Tl2MnSnCl6 (space group R-3, rhombohedral) was studied in HISS (remark: not the ground state), where its me* equals 0.59 m₀. Within HSE06, In3Bi3TeSe5 (space group Cm) is found to have a me* of 0.42 m₀. YLuSb2O8 (space group C2, monoclinic) was studied in TASK, where its me* equals 0.47 m₀. Within HSE06, ScInAlN3 (space group C2/c, monoclinic) (remark: doubtful) is found to have a me* of 0.61 m₀. Within rVV10, SnSSe (space group C2/c, monoclinic) is found to have a me* of 0.31 m₀. Within PBEsol, AgAlS2O8 (space group C2/m) is found to have a me* of 0.59 m₀. PdPbF6 (space group R-3m, rhombohedral) was studied in PBEsol, where its me* equals 0.66 m₀. Within r2SCAN, SnSO5 (space group C2/c, monoclinic) is found to have a me* of 0.60 m₀. SrPt4Sb4P2 (space group Cc, monoclinic) was studied in TASK, where its me* equals 0.28 m₀. ordered La2S0.5Se2.5 (space group Immm, orthorhombic) was studied in mBEEF, where its me* equals 0.56 m₀. Within r2SCAN, Cs2PdTeO6 (space group P-3m1, trigonal) is found to have a me* of 4.33 m₀. MgZn2HgSeTe3 (space group Pm) was studied in HSEsol, where its me* equals 0.11 m₀. Fr2PdBr6 (space group Fm-3m) was studied in r2SCAN, where its me* equals 0.70 m₀. Within r2SCAN, HfSn2GeO8 (space group Immm) is found to have a me* of 0.29 m₀. ordered Sr2Mg0.5Zn0.5As2 (space group Cm, monoclinic) was studied in r2SCAN, where its me* equals 0.17 m₀. Within MS2, NbCoPb (space group F-43m, cubic) is found to have a me* of 1.14 m₀.